DFT results

DFT-HSE06 predicts that a silicon–carbon divacancy (VSi–VC) in 4H-SiC (4H polytype, charge -1, spin 1/2, on the quasi-cubic site of C and the quasi-cubic site of Si, about Cs symmetry, nucleus: Si with 4 C at 1.80 to 1.92 Å, 4.84 Å from the atom with the most spin, mean of 2 alike) (remark: the isotropic part lacks core polarization) has a principal ²⁹Si hyperfine value (smallest in size) of 2.37 MHz, a principal ²⁹Si hyperfine value (middle in size) of 4.27 MHz and a principal ²⁹Si hyperfine value (largest in size) of 4.41 MHz.
DFT-HSE06 predicts that H at an interstitial site next to a Si-on-N antisite defect (Hᵢ–Si_N) in beta-Si₃N₄ [P6₃/m, No. 176] (charge +1, spin 1/2, on the N site with 3 Si at a mean 1.74 Å, about Cs symmetry, nucleus: Si with 4 N at 1.68 to 1.97 Å and 1 Si at 2.36 Å, 2.36 Å from the atom with the most spin) (remark: this charge is never the stable one; the isotropic part lacks core polarization) has a principal ²⁹Si hyperfine value (smallest in size) of -19.3 MHz, a principal ²⁹Si hyperfine value (middle in size) of 22.3 MHz and a principal ²⁹Si hyperfine value (largest in size) of 22.4 MHz.
DFT-HSE06 gives Ga on Si's site next to interstitial Fe in diamond cubic Si [Fd-3m] (charge 0, spin 3/2, about C3v symmetry, nucleus: Si with 4 Si at 2.34 to 2.39 Å and 1 Fe at 2.45 Å, 2.45 Å from the atom with the most spin, mean of 3 alike) (remark: the isotropic part lacks core polarization) a principal ²⁹Si hyperfine value (smallest in size) of -0.21 MHz, a principal ²⁹Si hyperfine value (middle in size) of -3.00 MHz and a principal ²⁹Si hyperfine value (largest in size) of -3.36 MHz.
DFT-HSE06 predicts that a Ge vacancy defect (VGe) in zinc blende Si₀.₅Ge₀.₅ [F4̄3m, No. 216] (an ordered alloy, charge -1, spin 1/2, about Cs symmetry, nucleus: Si with 4 Ge at 2.40 Å, 4.1 Å from the atom with the most spin, mean of 2 alike) (remark: a lower, rearranged state exists; the state is in doubt; the ground state is unsure; the isotropic part lacks core polarization) has a principal ²⁹Si hyperfine value (smallest in size) of -9.02 MHz, a principal ²⁹Si hyperfine value (middle in size) of -9.26 MHz and a principal ²⁹Si hyperfine value (largest in size) of -17.1 MHz.
DFT-HSE06 predicts that H at an interstitial site next to a Si vacancy defect (Hᵢ–v_Si) in α-quartz SiO₂ [P3₂21, No. 154] (charge 0, spin 1/2, about C1 symmetry, nucleus: Si with 4 O at 1.60 to 1.61 Å, 4.09 Å from the atom with the most spin) (remark: the isotropic part lacks core polarization) has a principal ²⁹Si hyperfine value (smallest in size) of -0.10 MHz, a principal ²⁹Si hyperfine value (middle in size) of -0.12 MHz and a principal ²⁹Si hyperfine value (largest in size) of -0.83 MHz.